DFT results

LiMn2ZrSe6 [P-3m1] / r²SCAN+rVV10 / electric field gradient V$_{zz}$ at Li: 0.01 ×10²¹ V/m² / electric field gradient V$_{zz}$ at Mn: 0.24 ×10²¹ V/m² / asymmetry parameter of the electric field gradient at Mn: 0.00 / absolute value of the nuclear quadrupole coupling constant of manganese: 1.95 MHz / highest-frequency Mn NQR line: 0.586 MHz / electric field gradient V$_{zz}$ at Zr: -3.05 ×10²¹ V/m²
La$_{3}$Ni$_{2}$Cu$_{4}$ intermetallic [C2/m, monoclinic] / r2SCAN / E$_{form}$: -0.2 eV per atom
CaAlGe (calcium aluminum germanide) [Pnma, orthorhombic] / r2SCAN / Ca-3d N(E$_{F}$) per eV per Ca atom: 0.32 / Al-3p N(E$_{F}$) per eV per Al atom: 0.23 / Ge-4s N(E$_{F}$) per eV per Ge atom: 0.053 / Ge-4p N(E$_{F}$) per eV per Ge atom: 0.15
Rb$_{2}$AgAmBr$_{6}$ (rubidium silver americium bromide) [C2/m, monoclinic] / r²SCAN+rVV10 / ΔE$_{hull}$: 42 meV/atom / cohesive energy of the solid: 3.27 eV per atom / density: 4.86 g cm⁻³ / formation energy per atom including spin-orbit coupling: -1.636 eV per atom
Y2MnF8 [C2/m] / r²SCAN+U shifted to the HSE06 gap / refractive index extrapolated to infinite wavelength: 1.57 / optical dielectric constant: 2.48 / index of refraction at 589 nm: 1.58 / static electronic birefringence: 0.034 / optical birefringence at 589 nm: 0.035 / Abbe value: 89
C$_{14}$H$_{9}$Cl$_{3}$N$_{2}$ [P-1, triclinic] / r²SCAN+rVV10 / mean atoms-in-molecules (AIM) charge on C: 0.18 e / mean atoms-in-molecules (AIM) charge on H: 0.08 e / mean atoms-in-molecules (AIM) charge on N: -1.26 e / mean atoms-in-molecules (AIM) charge on Cl: -0.24 e
La$_{2}$ScCu intermetallic [P4mm, tetragonal] / r2SCAN / bare plasma frequency ω$_{pl}$: 3.25 eV / rms Fermi velocity ⟨v_F²⟩^(1/2): 3.11 ×10⁵ m/s / bulk resistivity × electron mean free path: 16.1 ×10⁻¹⁶ Ω m² / minimum plasma frequency: 1.37 eV / max. plasma freq.: 3.86 eV / resistivity–mean free path product along the best axis: 11.9 ×10⁻¹⁶ Ω m²
Sr2Mg3F10 [C2/m] / r2SCAN / m$_{h}$* (∥ b): 13 m_0 / hole mass 2° off the c-axis: 14 m_0
HgCrSeO6 [C2] / r²SCAN shifted to the HSE06 gap / theoretical energy difference ΔE (absorption onset minus band gap): 0.00 eV / threshold energy for direct absorption of 10 per micrometer: 2.49 eV / direct absorption coefficient at 589 nm: 0.00 per μm / theoretical maximum power conversion efficiency of a 0.5 μm thick solar cell from direct absorption: 14.2 %
HfPt$_{9}$Ga$_{2}$ intermetallic [P4/mmm, tetragonal] / r2SCAN / Hf-5d N(E$_{F}$) per eV per Hf atom: 0.16 / Pt-5d N(E$_{F}$) per eV per Pt atom: 0.68 / Ga-4s N(E$_{F}$) per eV per Ga atom: 0.046 / Ga-4p N(E$_{F}$) per eV per Ga atom: 0.085
Al$_{2}$CuIr$_{2}$CrZr$_{2}$ [P-4m2, tetragonal] / r2SCAN / intensity reflection coefficient at 450 nm: 45 % / intensity reflection coefficient at 550 nm: 47 % / intensity reflection coefficient at 633 nm: 48 % / intensity reflection coefficient at 650 nm: 48 %
Pa$_{2}$N$_{2}$Po [I4/mmm, tetragonal] / r2SCAN / Pa-6d N(E$_{F}$) per eV per Pa atom: 0.18 / Pa-5f N(E$_{F}$) per eV per Pa atom: 1.83 / N-2p N(E$_{F}$) per eV per N atom: 0.014 / Po-6p N(E$_{F}$) per eV per Po atom: 0.034